compound	space group	case	functional	CBM depth below vacuum [eV]	experiment
(11-20)-oriented Al1 Ga1 O3 surface	R3m, no. 160	6.2 Å thick film	TPSS	4.2	-
(0001)-oriented rhombohedral indium sesquioxide surface	-	9.7 Å thick film	DFT (PBEsol)	5.2	In2O3 (Ia-3): electron affinity 4.5 eV